Computed values

## TiGa2, (001) film, about 12 Å thick, with Al for the outermost Ga
HSE06 results
workfunction: 4.16 eV

## Ir6Al2B (space group Fm-3m), (111) surface, 18.1 Å film
r²SCAN results
workfunction: 5.38 eV

## (100)-oriented Y4SiSe3 surface (space group No. 139), film 11.4 angstroms in thickness
HSE06 results
remark: doubtful
workfunction: 2.73 eV

## (100)-oriented FePtPdNi surface (space group No. 119), film 3.8 angstroms in thickness
BEEF-vdW results
workfunction: 5.09 eV

## HfGe (space group Fm-3m), (001) surface, 21.5 Å film
r2SCAN+SOC results
workfunction: 4.42 eV

## VMoNbS6, neutral vacant S site (Va_{S}) (next to 2 Mo and 1 V) in a sheet, 27 atoms per supercell
LDA results
workfunction: 5.95 eV

## (100)-oriented TiTaMo4 surface (space group No. 65), film 6.7 angstroms in thickness
v2-sregTM results
workfunction: 4.68 eV

## (001)-oriented ZrTiSi surface (space group No. 139), film 14.7 angstroms in thickness
PBEsol results
workfunction: 3.30 eV

## CmO2 (space group Fm-3m), (111) surface, 9.3 Å film
PBEsol results
remark: doubtful
workfunction: 5.43 eV

## Ti5PtZn2 (space group I4/mmm), (100) surface, 5.7 Å film
HSE06 results
workfunction: 4.08 eV

## ReOF2 (space group No. 12), ultrathin sheet, thickness of 2 layers
HSE06 results
remark: doubtful
workfunction: 7.33 eV

## Ti2PS2 (space group No. 166), ultrathin sheet, thickness of 2 layers
HISS results
remark: doubtful
workfunction: 5.71 eV

## (110)-oriented TaV2Ru surface (space group No. 216), film 8.6 angstroms in thickness
LDA results
workfunction: 4.51 eV

## (001)-oriented Nb2Sn surface (space group No. 139), film 18.1 angstroms in thickness
MVS results
workfunction: 3.48 eV

## (010)-oriented Au5Zn2Al2 surface (space group No. 12), film 4.4 angstroms in thickness
PBEsol results
workfunction: 4.72 eV

## Ti2Ir3Sn2 (space group R3m), (11-20) surface, 4.4 Å film
r²SCAN results
workfunction: 4.20 eV

## NiAu, slab model of the (001) surface, film thickness ~14 Å
MS0 results
remark: doubtful
workfunction: 4.99 eV

## (11-20)-oriented GeSi6C surface (space group No. 160), film 9.2 angstroms in thickness
r2SCAN+SOC results
workfunction: 5.05 eV

## (100)-oriented LaNi2Si2 surface (space group No. 129), film 6.1 angstroms in thickness
PBEsol results
workfunction: 3.77 eV

## (110)-oriented CuIn3 surface (space group No. 11), film 10.6 angstroms in thickness
PBEsol results
workfunction: 4.00 eV

## (10-10)-oriented MnCuGa surface (space group No. 194), film 10.6 angstroms in thickness
LDA results
workfunction: 4.85 eV

## (100)-oriented YPtAg2 surface (space group No. 139), film 8.0 angstroms in thickness
PBEsol results
workfunction: 3.94 eV

## (10-10)-oriented NbNi2Al surface (space group No. 194), film 10.4 angstroms in thickness
HSE06 results
workfunction: 3.94 eV

## (10-10)-oriented Zr3CoAl3Sn2 surface (space group No. 189), film 6.0 angstroms in thickness
HSEsol results
workfunction: 3.78 eV